Relaxed structures from a DFT study of interstitial O near the interface of amorphous ZrO2 on amorphous Al2O3

They can include metastable forms and reference structures, such as a clean host or a free molecule. Learned potentials proposed many of the starting structures, and made any amorphous part.

A periodic cell (Al104O317Zr80, charge -1, net moment 1 μB), relaxed in HSE06:
501
Lattice="11 11 0 -11 11 0 0 0 23.5601" pbc="T T T"
Al 3.268 7.149 0.038
Al -3.271 16.7 0.023
O 0.713 4.509 0.111
Zr 0.032 6.551 0.135
Al 3.271 18.125 0.065
O 0.696 15.506 0.156
Zr 0.011 17.546 0.176
Zr 1.108 9.469 0.361
Zr -6.391 13.251 0.448
Zr 4.634 13.287 0.41
Zr 1.085 20.446 0.385
O -1.383 3.09 0.493
O 3.723 5.427 0.522
O -3.875 7.261 0.506
O -1.398 14.086 0.529
O 3.72 16.4 0.529
O 7.108 7.248 0.561
O -8.7 11.132 0.588
O 2.289 11.16 0.555
Zr -2.891 12.825 0.841
Zr 8.123 12.792 0.784
Zr -6.573 9.971 1.012
Zr 4.47 10.003 0.977
O -0.909 8.258 1.079
Zr -2.934 8.885 1.078
Zr 8.021 8.934 1.058
O -0.923 19.273 1.062
O 1.682 7.571 1.168
O 1.668 18.54 1.247
O -6.647 7.752 1.407
O 4.37 7.784 1.375
O 8.577 10.951 1.402
O -3.576 4.966 1.523
O -2.479 10.954 1.455
O -3.596 15.975 1.647
O 0.848 1.916 1.654
O -4.735 9.766 1.701
O 6.286 9.838 1.717
O 0.86 12.967 1.681
Zr -5.694 5.762 1.89
Zr 5.307 5.795 1.882
O -6.628 12.074 2.019
O 4.289 12.119 1.963
O -6.029 14.688 1.993
O 4.995 14.692 2.005
Zr -0.009 3.783 2.121
O -0.772 5.807 2.054
O -0.748 16.86 2.115
Zr -0.028 14.835 2.202
O 0.805 9.773 2.364
O 0.751 20.768 2.391
O 6.884 12.623 2.458
O 3.363 9.905 2.643
O -7.691 9.853 2.682
Zr 2.102 11.6 2.732
O -3.995 12.696 2.679
Zr -8.962 11.566 2.764
O 1.586 4.312 3.031
Zr -0.304 7.982 3.072
O -2.609 8.923 3.148
O 8.452 8.956 3.116
O 1.556 15.338 3.146
Zr -0.43 19.03 3.075
Zr 3.009 7.967 3.174
Zr 2.905 18.902 3.187
Zr -2.716 5.283 3.283
Zr -3.711 10.758 3.303
O 3.869 17.115 3.346
O 3.923 6.17 3.364
O -4.384 6.583 3.392
O 6.592 6.689 3.399
Zr 7.346 10.834 3.421
O -1.526 3.558 3.523
Zr -2.822 16.295 3.494
Zr 5.168 13.38 3.576
Zr -5.918 13.462 3.632
O -1.604 14.539 3.569
O 1.351 6.99 3.694
O 1.194 18.091 3.913
O -7.8 12.622 4.098
O 3.287 12.602 4.103
O 9.022 11.722 4.188
O 6.98 14.949 4.247
O -1.668 6.847 4.304
O -4.154 14.933 4.312
O -10.095 11.719 4.45
O 0.983 11.722 4.449
O -1.682 17.931 4.388
O 6.034 9.563 4.452
O -2.202 11.455 4.484
Zr 2.474 5.141 4.572
O -4.865 9.643 4.556
O 4.439 14.909 4.738
O -6.752 14.995 4.658
Zr 2.679 15.98 4.652
O -0.07 8.932 4.848
Zr -3.658 7.876 4.888
Zr 7.413 7.981 4.854
O 6.517 12.385 4.924
Zr -2.765 13.417 5.036
Zr 8.306 13.505 5.016
O -0.173 19.944 4.98
O -7.547 8.372 5.054
O 3.382 8.461 5.086
O -4.752 12.579 5.207
Zr -0.52 10.819 5.503
Zr 10.323 10.806 5.522
O 1.681 3.469 5.588
O 1.828 14.378 5.622
O 8.427 9.654 5.685
O -3.57 16.96 5.708
Zr -8.793 12.446 5.934
O -3.634 6.044 5.952
O -2.246 8.843 6.013
Zr 2.354 12.406 5.975
Zr -5.437 15.912 5.971
O 1.268 6.067 6.076
Zr 5.81 15.688 6.111
Zr -0.142 18.135 6.079
Zr -0.603 7.24 6.181
Zr -6.346 9.427 6.175
Zr 4.71 9.426 6.17
O -6.997 11.396 6.245
O 4.163 11.406 6.247
O -0.961 12.931 6.175
O 1.577 16.906 6.184
O -1.045 1.938 6.293
O -1.051 5.168 6.344
O -0.838 16.184 6.274
O 3.915 5.989 6.428
O 4.122 16.855 6.549
O 6.441 8.298 6.638
O -3.397 3.423 6.723
O -4.66 8.359 6.655
O -9.802 10.879 6.766
O 1.235 10.895 6.772
O -3.076 14.338 6.792
Zr 0.563 4.125 7.109
O -6.242 14.316 7.12
Zr 0.707 15.09 7.171
Zr -5.433 12.398 7.321
O 4.798 14.188 7.298
O 0.767 8.208 7.418
O -3.397 11.772 7.409
O -1.215 10.577 7.527
Zr -2.566 16.242 7.471
O 1.06 19.055 7.472
Zr 2.497 7.036 7.612
Zr -3.293 9.687 7.568
Zr 7.728 9.686 7.594
O 9.856 10.457 7.602
O -1.651 18.31 7.62
Zr -2.617 5.158 7.725
O 7.671 11.785 7.706
Zr 5.601 12.336 7.669
Zr 2.813 17.823 7.768
O 1.493 2.349 7.857
O -1.696 7.116 7.928
O 3.607 8.755 7.942
O -5.306 10.366 7.939
O 1.623 13.333 7.855
O -4.677 16.236 7.912
O -7.321 8.701 7.966
O 5.729 10.269 7.982
Zr -1.706 12.74 8.106
O -4.627 5.122 8.203
Zr -1.515 1.549 8.256
O 1.579 5.273 8.372
Zr 0.58 9.976 8.447
O -0.938 14.728 8.392
Zr 0.7 20.847 8.434
O -1.114 3.655 8.459
O 1.533 16.333 8.563
O -7.18 11.913 8.793
O 3.841 11.889 8.77
Zr -6.024 15.215 8.998
O -5.093 13.382 9.132
Zr 4.953 15.083 9.181
O -2.798 9.207 9.431
O 5.925 13.289 9.45
O 0.004 0.75 9.511
O 8.284 9.252 9.488
Zr -6.746 9.991 9.539
O -0.148 11.892 9.46
O -2.466 16.591 9.493
O 4.03 16.961 9.501
O 4.069 6.042 9.582
Zr 4.172 10.017 9.617
O 1.851 7.333 9.732
O 2.037 10.45 9.733
Zr -8.773 12.722 9.689
Zr 2.112 12.68 9.738
O 3.092 3.623 9.787
O -2.33 5.53 9.782
O -8.862 10.348 9.83
O -2.585 13.415 9.788
Zr -1.598 18.437 9.911
Zr -1.6 7.465 10.009
O 3.048 14.55 9.985
O -0.032 19.771 10.033
O 8.849 13.044 10.143
O -5.324 8.456 10.183
O 5.694 8.53 10.248
O -0.258 9.097 10.161
O 2.203 18.338 10.217
Zr 2.064 5.373 10.343
Zr -1.583 14.947 10.499
Zr 1.951 16.29 10.549
Zr -1.552 3.852 10.681
O 0.588 4.019 10.746
O -5.207 10.95 10.663
O 5.794 10.962 10.688
O 0.544 14.786 10.747
O -5.378 15.071 11.031
Zr -6.577 7.18 11.105
Zr 4.609 7.176 11.15
Zr -5.344 12.907 11.052
O -0.365 17.21 11.068
Zr -3.82 9.584 11.192
Zr 7.256 9.662 11.229
O 5.475 14.946 11.23
O -0.146 6.7 11.318
O 3.377 8.833 11.282
O 3.492 12.16 11.275
O -7.406 9.023 11.444
Zr -0.617 11.371 11.43
O -7.254 12.619 11.38
Zr 5.391 12.793 11.44
Zr -0.752 0.766 11.482
Zr 1.329 8.449 11.474
Zr 1.519 19.874 11.515
O -2.707 7.827 11.601
O -2.615 18.86 11.586
O 1.318 1.56 11.68
O 1.136 12.468 11.721
O -2.609 11.159 11.836
O 8.338 11.217 12.007
O -1.203 13.396 11.998
O 2.967 6.19 12.103
O -0.852 2.647 12.25
O -2.787 4.45 12.236
O 6.201 6.51 12.246
O -2.68 15.551 12.152
O 3.129 16.899 12.236
O -4.908 6.486 12.252
Al -4.406 15.768 12.283
O 0.053 21.11 12.341
Al 0.823 3.254 12.379
Al -4.531 4.746 12.378
Al 0.433 14.104 12.398
O 0.265 9.928 12.503
Al 2.625 12.408 12.848
O -4.324 13.175 12.784
Al -8.202 12.306 12.867
Al -0.328 17.327 12.851
O 6.706 13.09 12.951
O 1.11 18.432 13.025
Al -0.241 6.355 13.081
Al -3.539 7.325 13.154
O -4.122 9.086 13.162
O 6.947 9.094 13.206
Al -3.453 18.368 13.158
O 0.527 4.784 13.332
Al -2.569 12.509 13.251
O 0.204 15.709 13.301
O 1.119 7.491 13.362
O -8.795 10.596 13.415
O 4.219 13.076 13.423
O 2.208 2.972 13.512
O 4.972 11.089 13.508
Al 8.235 12.346 13.582
O 1.785 13.907 13.551
O -1.957 6.36 13.741
O 2.289 10.837 13.669
O -6.614 11.734 13.749
O -1.941 17.436 13.735
O -0.927 11.778 13.808
Al 2.74 17.634 13.84
Al 2.738 6.693 13.874
O 9.932 11.762 13.897
O -4.304 15.604 14.046
O -4.412 4.561 14.139
Al -10.57 10.712 14.111
Al -2.5 15.612 14.137
Al -2.614 4.552 14.196
O -7.407 8.216 14.152
O 3.626 8.272 14.165
Al 0.515 10.72 14.227
Al -5.175 12.597 14.285
Al -7.315 10.097 14.396
Al 3.76 10.096 14.409
Al 5.683 12.558 14.373
O -2.154 13.885 14.392
O -2.232 2.853 14.509
O 4.425 5.899 14.544
O -3.78 11.535 14.551
O 4.358 16.849 14.73
Al -4.085 9.807 14.785
O 7.167 11.526 14.843
Al 1.56 4.087 14.889
O -4.226 7.274 14.916
O 6.783 7.271 14.929
Al 6.891 9.772 14.854
Al 1.404 15.103 14.867
O 0.929 1.228 15.134
Al -0.693 2.131 15.168
Al -6.056 7.539 15.188
Al 4.957 7.552 15.194
Al -0.704 13.099 15.215
O 1.877 16.843 15.218
O 2.038 5.805 15.296
Al -5.564 15.653 15.261
O -5.743 9.562 15.407
O 0.868 12.162 15.402
Al 5.355 15.557 15.39
O -0.12 20.646 15.403
O -0.144 9.645 15.463
O -5.682 13.838 15.478
O -0.078 3.803 15.628
O 5.282 9.448 15.572
O 5.33 13.726 15.731
O -0.141 14.782 15.706
O -2.761 9.184 15.784
O 8.262 9.173 15.816
O -7.844 10.844 15.925
O 3.52 11.151 15.878
O -2.535 5.197 16.002
O -2.53 16.209 15.985
Al -2.781 7.308 16.062
O 2.48 14.296 16.133
Al -2.774 18.313 16.068
O 2.506 3.198 16.174
Al -8.72 12.358 16.232
Al 2.358 12.461 16.214
O -1.002 7.074 16.381
O -1.004 18.087 16.415
O -1.466 12.187 16.495
O 9.698 12.213 16.547
Al -1.679 10.394 16.563
Al 9.331 10.423 16.558
Al -0.721 5.189 16.652
Al 0.064 8.44 16.723
Al -0.75 16.207 16.677
Al 0.075 19.463 16.687
O 4.3 7.264 16.831
O -6.629 7.424 16.851
Al 2.329 6.263 17.028
O -5.165 15.883 17.037
Al 2.25 17.252 16.972
O 5.883 15.922 17.095
Al -6.592 10.335 17.153
Al 4.453 10.357 17.213
O 1.651 7.932 17.346
Al -5.48 13.455 17.267
O 1.653 18.926 17.322
O -5.67 11.784 17.423
Al -3.343 4.683 17.534
Al 5.584 13.352 17.471
O -3.741 13.888 17.515
Al -3.373 15.704 17.507
O 0.753 5.534 17.567
O 7.307 13.869 17.642
O 0.74 16.524 17.577
O -3.602 7.189 17.675
O -3.649 18.129 17.652
O -2.984 10.947 17.848
O 8.059 10.989 17.827
O 5.475 11.67 17.842
Al -2.552 12.636 17.764
Al 8.573 12.661 17.787
O -0.632 20.691 17.817
O -0.678 9.665 17.855
O -8.501 12.55 17.944
O 2.588 12.625 17.927
Al 2.56 3.385 17.98
Al 5.6 7.585 17.978
Al -5.34 7.66 17.994
Al 2.564 14.453 17.951
O 3.198 5.165 18.136
O 3.221 16.221 18.06
O -1.384 4.397 18.153
O 5.491 9.285 18.227
O -5.433 9.382 18.204
O -1.397 15.434 18.185
O 2.949 10.129 18.274
O -7.992 10.077 18.365
Al 4.917 4.96 18.648
O -6.564 14.16 18.584
O 4.43 14.202 18.613
Al 4.927 16.018 18.645
Al 6.782 10.344 18.84
Al 2.158 8.708 18.855
Al -4.099 10.233 18.949
Al 2.16 19.665 18.857
O 1.172 3.532 19.14
O 1.195 14.559 19.145
Al 0.177 5.041 19.228
Al 0.154 16.034 19.241
O -3.366 5.144 19.271
O -1.932 13.081 19.323
O -3.418 16.13 19.254
O -1.807 2.056 19.36
O -5.651 6.626 19.363
O 5.308 6.564 19.353
Al -0.307 10.398 19.427
Al -8.309 11.497 19.433
Al 2.694 11.544 19.397
Al -0.301 21.369 19.419
Al -2.986 6.975 19.478
Al -3.023 18.014 19.45
O -1.263 6.912 19.688
O -3.355 8.841 19.746
O 7.588 8.902 19.65
O -10.131 11.619 19.734
O 0.856 11.671 19.675
O -1.307 17.928 19.709
Al -2.173 3.846 19.78
Al -2.21 14.866 19.79
O 0.707 19.986 19.834
O 0.718 9.028 19.853
O 3.067 7.937 20.122
O 1.131 6.259 20.158
O 1.095 17.246 20.186
O 3.049 18.911 20.154
O -4.313 11.427 20.311
O 6.712 11.428 20.33
Al 0.996 2.288 20.382
Al 1.001 13.317 20.393
O 5.321 15.473 20.448
O -8.246 12.988 20.467
O 2.742 12.995 20.485
O -5.659 15.43 20.478
Al 0.032 7.581 20.598
O -1.542 10.826 20.589
O 9.464 10.769 20.581
Al -7.025 14.208 20.585
Al 3.956 14.234 20.564
Al 0 18.576 20.615
O -0.734 4.25 20.747
O 3.758 10.635 20.678
Al -2.759 12.305 20.74
Al 8.274 12.275 20.717
O -7.257 10.621 20.75
O -0.752 15.234 20.757
Al 2.707 6.313 20.971
O 7.82 14.045 21.029
Al 2.67 17.314 21.004
O -3.168 14.067 21.095
Al -5.297 6.102 21.178
Al 5.719 6.093 21.177
O -3.734 6.956 21.221
O -3.771 18.014 21.161
O 2.974 4.523 21.327
O 2.956 15.534 21.334
Al -3.772 8.692 21.45
Al 7.216 8.759 21.359
Al -7.052 8.872 21.38
Al 3.959 8.892 21.352
Al 5.25 11.314 21.428
Al -5.751 11.289 21.462
O -5.944 13.229 21.618
O 5.047 13.252 21.571
O -5.36 9.364 21.731
O 5.63 9.395 21.738
Al 6.364 14.475 21.817
O -6.703 6.96 21.937
O 4.305 6.96 21.91
Al -4.64 14.479 21.868
O 0.44 2.393 22.087
O 0.429 13.407 22.099
O 0.054 8.082 22.309
Al 9.512 10.619 22.326
Al -1.506 10.651 22.337
O 0.064 19.078 22.33
Al -0.661 3.849 22.539
O -2.574 12.027 22.518
O 8.479 12.024 22.481
O -4.655 5.076 22.583
O 1.935 6.344 22.615
O -2.616 9.312 22.622
O 8.362 9.306 22.594
Al -0.681 14.848 22.565
O -4.614 16.093 22.608
O 1.921 17.341 22.655
O -1.599 5.507 22.925
O -7.916 8.925 23.038
O 3.098 8.953 22.998
O -1.613 16.494 22.976
Al 2.475 4.551 23.088
O 0.012 10.965 23.111
Al 2.456 15.546 23.104
O 0.045 21.943 23.086
O -5.957 11.36 23.235
O 5.044 11.402 23.2
O 2.746 2.775 23.438
O 2.748 13.786 23.432
Al 1.253 1.52 23.485
Al -3.275 5.723 23.466
Al 1.247 12.556 23.507
O -4.448 13.709 23.536
O 6.571 13.705 23.465

A periodic cell (Al104O317Zr80, charge -2), relaxed in HSE06:
501
Lattice="11 11 0 -11 11 0 0 0 23.5601" pbc="T T T"
Al 3.283 7.141 0.049
Al -3.255 16.694 0.031
O 0.725 4.496 0.113
Zr 0.045 6.539 0.14
Al 3.279 18.122 0.055
O 0.707 15.506 0.152
Zr 0.023 17.546 0.167
Zr 1.12 9.464 0.357
Zr -6.374 13.245 0.45
Zr 4.644 13.287 0.411
Zr 1.098 20.441 0.385
O -1.369 3.081 0.501
O 3.735 5.418 0.535
O -3.875 7.245 0.514
O -1.388 14.085 0.528
O 3.732 16.4 0.519
O 7.131 7.246 0.561
O -8.686 11.125 0.587
O 2.302 11.158 0.551
Zr -2.877 12.816 0.837
Zr 8.132 12.79 0.788
Zr -6.559 9.963 1.004
Zr 4.481 10 0.983
O -0.91 8.239 1.082
Zr -2.927 8.872 1.079
Zr 8.041 8.932 1.066
O -0.902 19.273 1.064
O 1.678 7.567 1.181
O 1.684 18.534 1.236
O -6.633 7.75 1.394
O 4.385 7.775 1.387
O -2.469 10.944 1.447
O 8.584 10.949 1.409
O -3.555 4.958 1.532
O 0.863 1.906 1.659
O -4.724 9.759 1.703
O 6.297 9.826 1.725
O 0.868 12.963 1.676
O -3.579 15.971 1.654
Zr -5.674 5.764 1.879
Zr 5.33 5.786 1.889
O -6.614 12.07 2.019
O 4.302 12.116 1.964
O -6.01 14.68 1.997
O 5.01 14.69 1.997
Zr 0.006 3.775 2.128
O -0.744 5.794 2.06
O -0.732 16.861 2.113
Zr -0.018 14.833 2.196
O 0.802 9.78 2.352
O 0.775 20.756 2.393
O 6.899 12.62 2.473
O 3.367 9.899 2.646
O -7.67 9.85 2.677
Zr 2.107 11.597 2.732
O -3.984 12.691 2.666
Zr -8.943 11.558 2.768
O 1.604 4.301 3.037
Zr -0.26 7.969 3.059
O -2.597 8.925 3.147
O 8.47 8.953 3.123
O 1.571 15.329 3.136
Zr -0.405 19.014 3.079
Zr 3.051 7.959 3.201
Zr 2.927 18.9 3.182
Zr -2.702 5.28 3.301
Zr -3.697 10.758 3.301
O 3.89 17.116 3.334
O 3.956 6.156 3.377
O -4.366 6.587 3.385
O 6.615 6.685 3.404
Zr 7.349 10.823 3.423
O -1.511 3.548 3.531
Zr -2.805 16.295 3.505
Zr 5.178 13.382 3.577
Zr -5.897 13.453 3.634
O -1.583 14.536 3.568
O 1.391 6.979 3.7
O 1.227 18.068 3.9
O -7.779 12.61 4.102
O 3.298 12.603 4.1
O 9.023 11.693 4.213
O 6.991 14.937 4.241
O -1.631 6.852 4.293
O -4.131 14.925 4.316
O 0.993 11.707 4.444
O -1.658 17.925 4.394
O 6.071 9.56 4.474
O -2.177 11.455 4.469
O -10.076 11.704 4.453
Zr 2.502 5.127 4.576
O -4.845 9.64 4.555
Zr 2.684 15.986 4.639
O 4.451 14.925 4.713
O -6.728 14.981 4.664
O -0.022 8.917 4.841
Zr -3.616 7.884 4.875
Zr 7.431 7.982 4.876
O -7.523 8.375 5.046
O 6.518 12.393 4.95
Zr -2.735 13.41 5.038
Zr 8.326 13.49 5.022
O -0.133 19.928 4.978
O 3.419 8.446 5.105
O -4.722 12.562 5.198
Zr -0.514 10.793 5.505
Zr 10.345 10.785 5.535
O 1.71 3.457 5.591
O 1.851 14.373 5.613
O 8.477 9.605 5.721
O -3.546 16.954 5.714
O -3.575 6.034 5.902
Zr -8.77 12.431 5.939
O -2.207 8.88 5.987
Zr 2.369 12.392 5.97
Zr -5.407 15.901 5.978
O 1.31 6.06 6.083
Zr 5.836 15.706 6.075
Zr -0.133 18.125 6.092
Zr -0.549 7.232 6.172
Zr -6.313 9.413 6.174
Zr 4.718 9.413 6.237
O -6.97 11.382 6.247
O 4.176 11.392 6.237
O -0.94 12.916 6.174
O 1.592 16.901 6.189
O -1.015 1.925 6.29
O -1.004 5.165 6.338
O -0.814 16.166 6.265
O 3.955 5.98 6.442
O 4.149 16.868 6.537
O -4.616 8.343 6.647
O -3.361 3.428 6.713
O 6.463 8.298 6.667
O -9.778 10.863 6.77
O 1.25 10.881 6.76
O -3.056 14.325 6.792
Zr 0.608 4.122 7.12
O -6.21 14.303 7.122
O 4.832 14.209 7.246
Zr 0.736 15.078 7.166
Zr -5.402 12.385 7.322
O 0.803 8.197 7.426
O -3.367 11.759 7.408
O -1.188 10.569 7.534
Zr -2.533 16.222 7.481
O 1.085 19.043 7.481
Zr 2.545 7.046 7.63
Zr -3.257 9.676 7.566
Zr 7.747 9.688 7.623
O 9.886 10.448 7.622
Zr 5.644 12.35 7.616
O -1.61 18.276 7.627
Zr -2.576 5.16 7.705
O 7.714 11.787 7.677
O 1.651 13.323 7.848
Zr 2.834 17.814 7.771
O 1.533 2.338 7.858
O -1.664 7.125 7.906
O -5.272 10.35 7.933
O -4.642 16.223 7.917
O -7.287 8.689 7.965
O 3.637 8.752 7.963
O 5.76 10.295 8.008
Zr -1.674 12.725 8.113
O -4.59 5.158 8.153
Zr -1.477 1.544 8.258
O 1.627 5.265 8.38
Zr 0.617 9.971 8.45
O -0.911 14.719 8.386
Zr 0.729 20.837 8.446
O -1.072 3.651 8.452
O 1.613 16.275 8.563
O 3.887 11.929 8.737
O -7.14 11.897 8.798
Zr -5.986 15.202 9.003
O -5.055 13.367 9.127
Zr 5.002 15.104 9.124
O -2.755 9.192 9.426
O 5.975 13.32 9.375
O 0.05 0.749 9.512
O 8.301 9.216 9.499
Zr -6.709 9.974 9.539
O -0.117 11.881 9.46
O -2.438 16.571 9.499
O 4.065 16.958 9.491
O 4.124 6.033 9.604
O 1.896 7.317 9.744
Zr 4.229 10.125 9.738
O 2.077 10.467 9.695
Zr -8.738 12.705 9.695
Zr 2.17 12.675 9.726
O 3.132 3.607 9.788
O -2.29 5.532 9.76
O -8.827 10.335 9.831
O -2.547 13.404 9.79
Zr -1.573 18.415 9.926
Zr -1.557 7.46 10.005
O -0.005 19.757 10.039
O 8.88 13.041 10.135
O 3.149 14.498 10.057
O -5.28 8.445 10.177
O -0.211 9.092 10.177
O 2.217 18.314 10.199
O 5.709 8.579 10.288
Zr 2.118 5.36 10.351
Zr -1.53 14.929 10.505
Zr 1.994 16.273 10.561
Zr -1.516 3.85 10.674
O -5.163 10.934 10.656
O 5.902 11.015 10.727
O 0.609 14.752 10.719
O 0.629 4.026 10.754
Zr -5.311 12.89 11.049
O -5.35 15.042 11.032
Zr -6.525 7.163 11.099
O 5.605 15.019 11.137
O -0.322 17.166 11.053
Zr 4.644 7.194 11.161
Zr -3.768 9.578 11.188
O 3.585 11.943 11.222
O -0.119 6.694 11.334
O 3.394 8.842 11.315
Zr 7.305 9.654 11.281
O -7.374 8.997 11.432
Zr -0.535 11.359 11.435
O -7.221 12.599 11.383
Zr 5.414 12.882 11.394
Zr -0.709 0.759 11.491
Zr 1.369 8.42 11.497
Zr 1.548 19.849 11.514
O -2.664 7.818 11.596
O -2.558 18.828 11.606
O 1.358 1.563 11.685
O 1.246 12.461 11.694
O -2.533 11.133 11.824
O 8.419 11.182 12.025
O -1.119 13.373 11.985
O 3.004 6.197 12.117
O -2.652 15.502 12.132
O -0.822 2.652 12.226
O -2.723 4.487 12.237
O 6.239 6.494 12.236
O 3.177 16.895 12.225
O -4.866 6.504 12.263
Al -4.37 15.757 12.263
O 0.108 21.102 12.338
Al 0.852 3.252 12.388
Al -4.469 4.768 12.363
Al 0.521 14.072 12.383
O 0.365 9.929 12.515
Al 2.76 12.406 12.823
O -4.273 13.117 12.767
Al -0.287 17.287 12.839
Al -8.166 12.299 12.874
O 6.776 13.054 12.866
O 1.142 18.41 13.011
Al -0.207 6.346 13.096
Al -3.494 7.334 13.159
O 7.002 9.038 13.223
O -4.073 9.089 13.158
Al -2.517 12.473 13.236
O 4.322 13.196 13.218
Al -3.411 18.334 13.193
O 0.332 15.693 13.255
O 0.552 4.773 13.353
O 1.157 7.474 13.383
O -8.759 10.603 13.434
O 2.233 2.96 13.529
Al 8.291 12.377 13.59
O 1.811 13.832 13.587
O 2.385 10.866 13.688
O -6.57 11.722 13.747
O -1.895 17.355 13.714
O -1.922 6.381 13.764
O 5.22 10.846 13.841
O -0.866 11.758 13.795
Al 2.777 17.617 13.835
Al 2.783 6.678 13.902
O 10.006 11.798 13.875
O -4.296 15.541 14.018
O -4.375 4.546 14.123
O -7.38 8.21 14.145
Al -10.539 10.707 14.12
Al -2.576 4.569 14.199
O 3.669 8.247 14.222
Al 0.591 10.723 14.239
Al -2.496 15.575 14.158
Al -5.123 12.575 14.281
Al 5.661 12.55 14.262
Al -7.277 10.091 14.4
O -2.116 13.85 14.363
O -2.156 2.889 14.488
Al 3.793 10.064 14.476
O 4.449 5.87 14.571
O -3.733 11.51 14.559
O 4.386 16.841 14.703
Al -4.049 9.786 14.791
Al 6.687 9.963 14.752
Al 1.595 4.083 14.912
O 6.802 7.16 14.94
O -4.197 7.276 14.914
O 7.275 11.649 14.888
Al 1.44 15.077 14.855
O 0.956 1.208 15.179
Al -0.653 2.134 15.188
Al -6.03 7.525 15.178
Al -0.668 13.085 15.204
O 1.906 16.826 15.212
O 2.068 5.796 15.32
Al 4.991 7.513 15.263
Al 5.357 15.518 15.347
Al -5.527 15.622 15.262
O -5.709 9.55 15.405
O 0.884 12.133 15.439
O -0.136 20.618 15.365
O -0.098 9.628 15.452
O -5.639 13.797 15.491
O -0.031 3.796 15.663
O 5.302 13.697 15.683
O -0.12 14.781 15.677
O -2.72 9.166 15.784
O 5.323 9.31 15.804
O 8.149 9.257 15.755
O -7.799 10.843 15.931
O 3.492 11.075 15.949
O -2.508 5.201 16.009
O -2.517 16.088 15.982
Al -2.747 7.29 16.061
O 2.493 14.271 16.143
Al -2.852 18.475 16.11
O 2.553 3.188 16.187
Al -8.682 12.35 16.246
Al 2.375 12.427 16.239
O -0.969 7.066 16.398
O -1.095 18.109 16.423
Al 9.248 10.441 16.522
O -1.45 12.179 16.483
O 9.689 12.216 16.544
Al -1.64 10.384 16.553
Al -0.68 5.189 16.674
Al 0.102 8.433 16.722
Al -0.781 16.193 16.656
Al 0.032 19.464 16.671
O -6.62 7.42 16.836
O 4.26 7.188 16.89
O -5.144 15.848 17.04
Al 2.228 17.247 16.962
Al 2.397 6.263 17.053
O 5.877 15.916 17.061
Al -6.578 10.313 17.167
Al 4.456 10.307 17.269
Al -5.462 13.418 17.286
O 1.626 18.927 17.3
O 1.671 7.922 17.37
Al 5.579 13.322 17.423
Al -3.355 4.683 17.516
O -5.639 11.745 17.477
O -3.729 13.842 17.541
Al -3.357 15.64 17.492
O 0.799 5.527 17.585
O 7.297 13.872 17.612
O 0.705 16.544 17.554
O -3.593 7.175 17.667
O -3.699 18.199 17.674
O -0.639 9.667 17.849
O -2.952 10.925 17.848
O 5.477 11.649 17.848
Al -2.519 12.612 17.77
Al 8.559 12.665 17.776
O -0.68 20.705 17.779
O 8.041 10.999 17.85
Al 2.585 3.374 17.994
Al -5.331 7.639 17.98
Al 5.551 7.607 18.027
O -8.465 12.54 17.957
O 2.59 12.615 17.952
Al 2.572 14.439 17.951
O 3.206 16.219 18.052
O -1.348 4.404 18.169
O 3.219 5.132 18.181
O -5.428 9.355 18.209
O -1.385 15.402 18.186
O 2.931 10.123 18.322
O 5.423 9.28 18.413
O -7.992 10.061 18.363
O -6.533 14.135 18.605
O 4.439 14.196 18.59
Al 4.921 16.005 18.616
Al -6.048 15.939 18.659
Al 2.142 19.655 18.839
Al 2.148 8.698 18.883
Al -4.1 10.235 18.933
Al 6.778 10.343 18.872
O 1.191 3.508 19.148
O 1.197 14.567 19.135
Al 0.208 5.018 19.232
Al 0.143 16.037 19.223
O -3.412 16.124 19.224
O -1.82 2.066 19.349
O -3.36 5.137 19.255
O -5.656 6.606 19.347
O -1.906 13.063 19.331
O 5.306 6.543 19.379
Al -0.301 10.393 19.431
Al -8.298 11.482 19.436
Al 2.69 11.539 19.423
Al -3.028 18.018 19.441
Al -0.321 21.373 19.383
Al -2.983 6.973 19.47
O -1.269 6.921 19.707
O -3.358 8.838 19.737
O 7.631 8.916 19.674
O -10.125 11.605 19.721
O 0.853 11.673 19.696
O -1.31 17.898 19.696
Al -2.159 3.853 19.777
Al -2.202 14.856 19.784
O 0.677 19.978 19.796
O 0.713 9.022 19.878
O 3.066 7.929 20.146
O 3.034 18.913 20.146
O 1.132 6.247 20.179
O 1.094 17.243 20.172
O -4.303 11.417 20.311
Al 1.007 2.266 20.388
O 6.717 11.437 20.352
Al 0.997 13.329 20.388
O 5.332 15.459 20.44
O -8.237 12.969 20.483
O 2.741 13.004 20.492
O -5.639 15.415 20.497
Al 0.032 7.571 20.613
O -1.542 10.808 20.592
O 9.477 10.788 20.578
Al -7.014 14.194 20.59
Al 3.965 14.231 20.561
Al -0.008 18.569 20.598
O -7.243 10.611 20.745
O 3.754 10.641 20.718
Al -2.749 12.293 20.738
Al 8.282 12.283 20.719
O -0.719 4.24 20.753
O -0.745 15.224 20.756
Al 2.717 6.302 20.981
O 7.837 14.056 21.039
Al 2.668 17.311 20.99
O -3.163 14.057 21.085
Al -5.295 6.091 21.165
Al 5.726 6.085 21.189
O -3.738 6.951 21.208
O -3.765 18.008 21.157
O 2.989 4.512 21.337
O 2.964 15.535 21.326
Al -3.768 8.687 21.439
Al 7.23 8.752 21.371
Al -7.046 8.863 21.369
Al 3.97 8.89 21.36
Al 5.258 11.31 21.443
Al -5.739 11.28 21.461
O -5.933 13.217 21.625
O 5.048 13.253 21.584
O -5.355 9.355 21.734
O 5.643 9.389 21.751
Al 6.372 14.473 21.817
O -6.699 6.957 21.919
O 4.316 6.952 21.927
Al -4.629 14.474 21.868
O 0.45 2.379 22.092
O 0.437 13.406 22.101
O 0.067 8.074 22.323
Al -1.501 10.638 22.338
Al 9.524 10.621 22.319
O 0.065 19.07 22.314
Al -0.65 3.837 22.542
O -2.563 12.019 22.516
O 8.493 12.027 22.485
O -4.651 5.074 22.584
O 1.95 6.336 22.629
O -2.613 9.299 22.622
O 8.379 9.307 22.6
Al -0.671 14.845 22.563
O -4.598 16.088 22.619
O 1.928 17.338 22.645
O -1.59 5.497 22.93
O -7.909 8.921 23.029
O 3.112 8.944 23.014
O -1.602 16.49 22.975
Al 2.49 4.543 23.098
O 0.02 10.957 23.108
Al 2.467 15.545 23.096
O 0.055 21.935 23.089
O -5.939 11.354 23.235
O 5.07 11.4 23.214
O 2.76 2.767 23.447
O 2.757 13.785 23.432
Al 1.267 1.513 23.491
Al -3.266 5.709 23.471
Al 1.259 12.553 23.503
O -4.432 13.705 23.535
O 6.583 13.704 23.468
